Computed values

formula & space group & method & remark & magnetic moment [μ_B/atom] \\
\hline
rhombohedral CrB2 & R-3m & DFT (r2SCAN) & the magnetic order is undecided & 0.00 \\